Simulation summary

crystal & space group & case & method & remark & net unpaired spin inside the atomic Voronoi polyhedron [electrons] \\
\hline
beta-trisilicon tetranitride & - & substitutional C on the Si site (CSi), charge -1, spin 1/2, about C1 symmetry, nucleus: Si with 4 N at 1.73 to 1.75 Å, 2.71 Å from the atom with the most spin & DD-PBE0 on HSE06 geometries & this charge is never the stable one & 0.017 \\
diamond cubic Si & Fd-3m & Au on Si's site next to interstitial O, charge 0, spin 1/2, about Cs symmetry, nucleus: Si with 4 Si at 2.36 Å, 3.83 Å from the atom with the most spin, mean of 2 alike & PBEsol on HSE06 geometries & - & 0.033 \\
zinc-blende SiGe & F-43m & interstitial Ge, an ordered alloy, charge +1, spin 1/2, about Cs symmetry, nucleus: Ge with 3 Si at 2.39 to 2.42 Å and 1 Ge at 2.48 Å, 3.19 Å from the atom with the most spin & PBEsol on HSE06 geometries & this charge is never the stable one & 0.029 \\
monoclinic HfO2 & P21/c & interstitial B, charge -2, spin 1/2, about C1 symmetry, nucleus: Hf with 7 O at 2.12 to 2.34 Å and 1 B at 2.26 Å, 2.26 Å from the atom with the most spin & r2SCAN on HSE06 geometries & this charge is never the stable one & 0.037 \\